With DFT (LDA), we obtain for rutile TiO2 (P42/mnm) (+3% uniaxial strain along [001]) a strain energy of 10.78 meV atom⁻¹ and a uniaxial stress (tension positive) of 11.26 GPa.
With SevenNet-0 (machine-learned potential), we obtain for Ti3AlB (Pm-3m, cubic) (under uniaxial strain of -3.6% in the [110] direction) a strain energy of 6.597 meV atom⁻¹ and a uniaxial stress (tension positive) of -4.114 GPa.